At the r2SCAN level, Zr5Te4 [I4/m, No. 87] shows a vibrational free energy at 50 K of 26 meV atom⁻¹, a vibrational free energy at 100 K of 21 meV atom⁻¹, a vibrational free energy at 200 K of -1 meV atom⁻¹, a vibrational free energy at 298 K of -34 meV atom⁻¹, a vibrational free energy at 600 K of -179 meV atom⁻¹ and a vibrational free energy at 1000 K of -431 meV atom⁻¹.
According to r2SCAN with spin–orbit coupling, CuCoSnS4 [Imma] (remark: The undoped crystal's own electrons and holes change the coefficient by 10 μV/K or more up to 10¹⁹ per cm³ at 600 K and up to 10²⁰ at 900 K, and the second set's often at heavier doping and lower temperature too. Those values, of which some even have their sign reversed, hang on the gap, and on giving electrons and holes the same relaxation time. r2SCAN usually makes a gap too narrow) has a thermopower S (undoped, c direction, 300 K) of -248 uV/K, a thermopower S (undoped, c direction, 600 K) of -153 uV/K and a thermopower S (undoped, c direction, 900 K) of -120 uV/K.
According to HSE06, BaZn2(BO3)2 [P-1] has a clamped-ion dielectric permittivity ε(∞) of 2.80, an optical refractive index of 1.67, a birefringence of 0.099, a R (below Eg) of 0.064 and an electronic polarizability volume of 13.2 Å³ per formula unit.
According to HSE06 with spin–orbit coupling, hole carriers in cation-ordered wurtzite Zn3WN4 has a maximum power factor per unit relaxation time (PF/τ) at 300 K of 7.8 ×10¹⁰ W/(m K² s), a maximum power factor per unit relaxation time (PF/τ) at 600 K of 18 ×10¹⁰ W/(m K² s) and a maximum power factor per unit relaxation time (PF/τ) at 900 K of 27 ×10¹⁰ W/(m K² s).
At the r2SCAN level, Cu2BeGeS4 [I-42m, No. 121] shows a main Raman peak position of 345 cm^-1, a Raman peak area percent (strongest line) of 34, a Raman efficiency (strongest line) of 12000 ×10⁻⁹ per cm per sr, a total Raman scattering efficiency of 36000 ×10⁻⁹ per cm per sr and a mean ε∞ of 7.87.
According to r2SCAN+rVV10, Li2CdI4 [I-4, No. 82] has a centroid of the Li-projected phonon DOS of 282 cm^-1, a centroid of the Cd-projected phonon DOS of 95 cm^-1 and a centroid of the I-projected phonon DOS of 68 cm^-1.
According to r2SCAN, Na2ZnO2 [P21/c, No. 14] has a u_rms(O) along a at 298 K of 0.103 Å, an rms displacement of O along the b axis at 298 K of 0.095 Å and a r.m.s. amplitude of thermal vibration of O along the c-axis at T = 298 K of 0.098 Å.
At the PBEsol on HSE06 bands level, conduction electrons in sellaite (magnesium fluoride) shows a highest phonon energy ħω_max of 77 meV.
According to r2SCAN+rVV10, Tl2PbBe2F8 [R-3m, No. 166] (remark: has imaginary modes) has a most negative phonon frequency of -46 cm^-1, a frequency of the highest phonon mode of 879 cm^-1 and a highest zone-centre LO frequency of 879 cm^-1.
According to r2SCAN+rVV10, NaSnN [P63mc, No. 186] (at 300 K) has an intragrain lattice thermal conductivity along a for a grain size of 100 nm of 14 W/mK, a b-axis lattice thermal conductivity of a single 100 nm grain of 14 W/mK and a c-axis κph within one 100 nm crystallite of 2.2 W/mK.
According to r2SCAN, Ca2(Se2O5)(SeO3) [P-1, No. 2] has an rms vibrational amplitude of calcium along a single axis at T = 298 K of 0.097 Å, an rms vibrational amplitude of selenium along a single axis at T = 298 K of 0.103 Å and an rms vibrational amplitude of oxygen along a single axis at T = 298 K of 0.121 Å.
According to HSE06 with spin–orbit coupling, conduction electrons in Cu2BeSnTe4 [I-4, No. 82] has a maximum power factor per unit relaxation time (PF/τ) at 300 K of 6.4 ×10¹⁰ W/(m K² s), a maximum power factor per unit relaxation time (PF/τ) at 600 K of 17 ×10¹⁰ W/(m K² s) and a maximum power factor per unit relaxation time (PF/τ) at 900 K of 31 ×10¹⁰ W/(m K² s).
At the HSE06 with spin–orbit coupling level, hole carriers in Y6TeO12 [R-3, No. 148] shows a Seebeck coefficient (1e+18 cm⁻³ doping, 300 K) of 767 uV/K, a Seebeck coefficient (1e+19 cm⁻³ doping, 300 K) of 569 uV/K, a Seebeck coefficient (1e+20 cm⁻³ doping, 300 K) of 371 uV/K and a Seebeck coefficient (1e+21 cm⁻³ doping, 300 K) of 178 uV/K.
According to r2SCAN, Li4Ga3Si3O12Br sodalite has a max. longitudinal piezo coefficient e of 0.20 C/m2, a piezoelectric coefficient d33 maximized over crystal orientation of 2.5 pC/N, a max. shear d coefficient of 4.3 pC/N, a hydrostatic charge coefficient dh (absolute value) of 0.0 pC/N, a longitudinal piezoelectric g constant maximised over direction of 51.3 mV m/N and a maximum k_t² of 0.7 %.
According to r2SCAN+U and HSE06, Nb4VO12 [P1, No. 1] (remark: signs depend on the cell's orientation) has a piezo constant e11 of 0.40 C/m2, a piezo constant e12 of 0.03 C/m2, a piezo constant e13 of 1.15 C/m2, a piezo constant e14 of -0.02 C/m2, a piezo constant e15 of 0.16 C/m2 and a piezo constant e16 of -2.85 C/m2.
At the r2SCAN level, AgF3 [Pnma] shows a specific heat capacity at constant volume cV (T = 298 K) of 0.529 J/(g K).